Calculated properties

We ran DFT-LDA on ordered Ag4In0.5Ga0.5SnSb2 (#42) (remark: doubtful: it includes the strain energy of another functional's geometry) and found that its energy of mixing from Ag4InSnSb2 and Ag4GaSnSb2 in the Pmm2 structure is 0.147 meV/atom.